Calculated properties

Calculations on the complex formed by gallium incorporated on the aluminum sublattice and the copper interstitial (Ga_Al–Cu_i) in α-Al2O3 (charge 0, spin 1/2, about C3 symmetry, nucleus: Al with 6 O at 1.87 to 1.95 Å and 1 Cu at 2.28 Å, 4.37 Å from the atom with the most spin) with HSE06 (remark: this charge is never the stable one) yield a ²⁷Al nuclear quadrupole coupling constant (NQCC) of -2.90 MHz, an EFG asymmetry parameter η of 0.00, a spin-up minus spin-down electron count in the atom's Voronoi cell of 0.002 electrons, a s-projected spin magnetization within the atom's PAW sphere of 0.001 electrons and a p-orbital spin population in the atom's PAW sphere of 0.001 electrons. With r2SCAN, we obtain for P grain boundary diffusion along the Σ9 (221)[1-10] symmetric tilt boundary in fcc Rh (remark: this method missed its lab check) a Q ∥ [1-10] (incl. any defect formation) of 0.77 eV and a Q ∥ [11-4] (incl. any defect formation) of 2.94 eV. With DD-RSH-CAM, we obtain for tungsten incorporated on the aluminum sublattice (WAl) in Al3InP4 in P-43m (atomically ordered alloy) (remark: spin-orbit coupling matters here, and is left out; less sure for a partly filled d or f shell) a (1+/0) donor level above the valence band of 1.50 eV, a (1+/0) donor level below the conduction band of 1.05 eV, a (0/1-) acceptor level above the valence band of 2.18 eV and a (0/1-) acceptor level below the conduction band of 0.37 eV. With PBEsol ΔSCF on r²SCAN geometries, we obtain for the complex formed by magnesium incorporated on the silicon sublattice and the lithium interstitial (Mg_Si–Li_i) in alpha-quartz SiO2 (charge -1, atom: Li with 4 O at 1.86 to 2.06 Å, part of the defect) (remark: such values missed their lab check, which had only other elements) a ΔEB(Li 1s) relative to Li_i (q = +1) of -2.95 eV. With LC-ωPBE-D3(BJ)/SMD//B3LYP-D4 with no outer waters and a literature proton hydration energy, we obtain for the aqueous equilibrium [Hf(C4H4O6)(H2O)6]²⁺ ⇌ [Hf(C4H3O6)(H2O)5]⁺ + H2O + H⁺ (ligand, in any protonation state: L-tartrate) (remark: the same calculation in ωB97M-V/SMD missed its lab check; the method's mean absolute error on like measurements is 4.1 log units) an acid ionization constant (pK_a) at 25 °C of -3.2. Calculations on interstitial hydrogen in amorphous indium titanium oxide (In:Ti = 5:1) (realization no. 4 of the 155-atom cell) with HSE06 (relaxed in HSE06) (remark: a learned potential made the glass; the activation energy is too high, to judge by measurements on In-Ga-Zn oxides) yield a long-range diffusion barrier relative to the most stable site, q = +1 of 1.11 eV. With r2SCAN, we obtain for the complex formed by manganese incorporated on the gallium sublattice and the beryllium interstitial (Mn_Ga–Be_i) in wurtzite GaN in P63mc (charge +1, Cs symmetry, local vibrational mode: the 7th highest of 7, in a phonon gap) (remark: its lab check passed, but had no case like this) a harmonic wavenumber shift Δν for ¹⁵N-for-¹⁴N substitution at one nitrogen atom 1.73 Å from the defect's beryllium of -6.5 cm⁻¹. With optB88-vdW//rev-vdW-DF2, we obtain for the reaction TaHCp2* → TaH(Cp)* + (Cp)* on N-terminated ε-TaN(10-11) (remark: the same calculation in rev-vdW-DF2 missed its lab check; an adsorbate's ring lies on the surface, and has nearly left its metal) a transition-state energy relative to the adsorbed reactant of 0.50 eV. Calculations on the Si-site vacancy at the Pd-terminated surface of the Fe2P-type Pd2Si(11-20) slab (bulk-truncated surface, most stable termination) with r2SCAN (remark: not checked against measurements; its lowest form is Pd vacancy plus Pd on Si's site; the vibrations may not be converged with the k-points; a lower path may exist; this ideal face wouldn't be stable in equilibrium; the crystal distorts easily, so it may depend on the cell; may be far off, as the crystal is nearly unstable) yield a Vineyard frequency prefactor, [001] crossing hop of 170 THz. Calculations on a single palladium adatom on a bare NiAl(110) surface with RPBE (remark: the same calculation in r2SCAN+rVV10 missed its lab check on barriers) yield an adatom migration barrier for hopping in the most favourable direction of 0.298 eV. With a collision-limit estimate on r²SCAN-D4//PBE0-D3(BJ), we obtain for the gas-phase reaction Co(triaz)2 → Co(triaz) + triaz (triaz: 1,3-diisopropyltriazenido) (remark: not checked against measurements; a ground state's spin is unsure) a log10 of an upper bound on the high-pressure rate constant in s⁻¹ at 200 °C of -18.5, a log10 of an upper bound on the high-pressure rate constant in s⁻¹ at 300 °C of -11.7 and a log10 of an upper bound on the high-pressure rate constant in s⁻¹ at 400 °C of -6.8. With ωB97M-V/C-PCM//B3LYP-D4, we obtain for the aqueous cleavage of the Zn-O bond of Zn(OH)(H2O)2-OZn(OH)(H2O)2 (a cluster model of an oxide of In, Ga, Zn or Sn, such as IGZO or ITO) by Cl⁻ (3 further explicit waters, etchant at 1 mol/L, a path on which the metal first binds the new group) (remark: this method missed its lab check; the metal has fewer neighbors than in many solids, so may react far more easily than its film; the metal may hold too few waters; ωB97M-V's barriers on metals are below measured ones; forms with a further bridge, which can be much lower, were left out) a ΔG‡ at 25 °C (maximum rise in G from the reactants or any prior minimum) of 41.1 kJ/mol and a log10 of the Eyring rate constant per bond (s⁻¹) at 25 °C and 1 M etchant of 5.6. Calculations on a Ga atom (bonded to 4 O at 1.80 to 1.89 Å) (the 2nd highest in coupling of 3 such) in a-In–Ga–Zn–O with cation ratio In:Ga:Zn = 1:1:2 (pristine, quenched model 8) with r²SCAN with semicore states (remark: such values missed their lab check; a learned potential made the glass) yield a ⁷¹Ga quadrupole coupling constant (C_Q) of -9.8 MHz. Calculations on germanium incorporated on the tellurium sublattice (GeTe) in Bi3SbTe6 in R-3m (ordered alloy, Wyckoff position 6c with 3 Bi neighbors at an average distance of 3.07 Å, chemical potentials of the pure elements) with rev-vdW-DF2 with HSE06 band edges (remark: not checked against measurements) yield a formation energy ΔEf with the Fermi level at the center of the bandgap of 1.34 eV and a favored charge state for the Fermi level at the gap center of -2 e. Calculations on the reaction Si-H* + VOCl3 → Si-VOCl2* + HCl (ligand exchange on a hydrogen-ended surface) on silicon (100)-(2×1) surface, dimer dangling bonds each saturated by one H (1.18 nm² supercell) with HSE06-D3(BJ)//r²SCAN+rVV10 with a ωB97M-V cluster correction (remark: not checked against measurements) yield a pre-reaction adsorption energy, negative when bound of -0.49 eV, an overall reaction energy, from separated reactants to separated products of 0.26 eV and a ΔE_rxn from the separated reactants to the adsorbed products, prior to desorption of 0.58 eV. Calculations on the reactant complex of the gas-phase abstraction Al(C2H5)3 + Cl → Al(CH3CH)(C2H5)2 + HCl (doublet) with ωB97X-D3(BJ) yield a length of the C–H bond that is cleaved in the reaction of 1.10 Å, a Mayer bond order of the C–H bond broken in the reaction of 0.92, a distance between the Cl and H atoms that become bonded in the reaction of 3.15 Å and a Mayer bond order of the Cl–H bond formed in the reaction of 0.00.